Computed values

At the r2SCAN meta-GGA level, an O–Si defect pair (O_{As}–Si_{Al}) in AlAs (in its lowest form at each charge) (remark: not checked against measurements) shows a relaxation volume ΔV_rel of the 0 charge state of -26.2 Å3, a strain derivative of the formation energy in charge state 0 under tensile biaxial strain in the (001) plane of 130 meV/%, a strain sensitivity of the defect formation energy under [110] uniaxial tensile stress, signed minimum over orientations (q = 0) of 0 meV/% and a maximum ∂E_form/∂ε over orientations, uniaxial tension along [110] with lateral relaxation, charge state 0 of 128 meV/%.
At the r²SCAN with a full core hole level, an O atom (neighbours Ga at 1.89 Å (which has 4 O), In at 2.06 Å (5 O), In at 2.16 Å (6 O)) in low-density amorphous InGaZnO₄ (5.53 g/cm³) (defect-free, quenched sample 6, 1 eV broadening, energy scale calibrated to ZnO's measured peak) (remark: such values missed their lab check; a learned potential made the glass) shows an O K-edge absorption onset at a cross section of 0.25 Mb of 531.71 eV, an absorption-weighted mean photon energy ⟨E⟩ at the O K edge from 528 to 548 eV of 538.34 eV, a location of the 1st of 2 maxima in the O K-edge absorption cross-section of 533.4 eV and a hν at the 2nd of 2 O K-edge absorption maxima of 536.7 eV.
According to HSE06 hybrid DFT, a vacancy of O in theta-Al2O3 [C2/m] (on the O site with 3 Al neighbours at a mean 1.79 Å, net spin 1 μB at charge +1 and 0 μB at charge 0, in a metastable form at charge +1) (remark: one charge is never the lowest (negative U); such values missed their lab check) has a photoluminescence linewidth at 0 K for recombination of a conduction-band electron with the defect in charge state +1 of 0.73 eV and a luminescence band width at 0 K for capture of a hole by the defect with charge 0 of 0.71 eV.
At the r2SCAN meta-GGA level, the 13 O atoms (those within 4 Å of the defect) at an O vacancy (charge +2; the missing O was bonded to 1 Ga and 3 Zn; nearest metals Zn at 2.3 Å, Zn at 2.8 Å, Zn at 3.3 Å, Zn at 3.3 Å and Zn at 3.6 Å) in a-GaZnO (Ga:Zn = 1:2) (remark: not checked against measurements; a learned potential made the glass; includes a lasting rearrangement of the glass; without the cell's charged background, about 0.2 eV higher per unit of positive charge) shows a mean initial-state O 1s core-level shift (CLS) in binding energy vs. the same atoms without the defect of 0.10 eV.
According to RPBE on rescaled r²SCAN geometries, Cl interstitial migration in hexagonal TaN [P6̄m2, no. 187] (at rest Cl takes a site of N and pushes that atom out) (remark: not checked against measurements; the small cell strains the interstitial, raising its energy; the small cell strains the saddle, raising its energy; a lower path may have been missed; reaching this path from the most stable site may cost more) has a migration energy Em along [001] excluding zero-point energy of 3.62 eV and an Em along [001] (incl. r2SCAN ZPE) of 3.60 eV.
According to rev-vdW-DF2, the reaction Ir(C2H4)2(Cp)* → Ir(C2H4)2* + (Cp)* on Ir(111) precovered with 5.6 NH per nm² (1.61 nm² cell) (remark: this method missed its lab check on clean surfaces' barriers; the layer rearranges into a lower form than its reference; counts from the reactant's rearranged layer; the search may have missed a lower arrangement of the layer; a lower path, on which other bonds change too, may exist; the saddle is mainly another motion than the bond's breaking) has an energy barrier for the surface reaction from the adsorbed initial state of 1.81 eV.
At the RPBE//rev-vdW-DF2 level, the reaction Al(CH3CH(CH2)CH3)3Cl* + ZrCpCl2* → Al(CH3CH(CH2)CH3)2Cl* + Zr(CH3CH(CH2)CH3)CpCl2* on Al-terminated D023-ZrAl3(110) (remark: this method puts whole depositions too far uphill) shows a reaction energy with each species adsorbed separately of 0.87 eV.
According to r2SCAN meta-GGA, Cr interstitial at the vacancy-type Frank partial in cubic Si [Fd3̄m, no. 227] (Burgers vector 1/3⟨111⟩, line along ⟨110⟩, fault plane (111), core structure: 5/7 ring, with every atom fourfold, one defect per 15.4 Å of line) has a shortest interatomic distance from Cr in the bulk crystal (charge state +1) of 2.47 Å, a Löwdin charge of Cr in the bulk, charge state +1 of 0.72 e and a Hirshfeld-projected atomic moment of chromium in the bulk for defect charge +1 of 3.52 μ_B.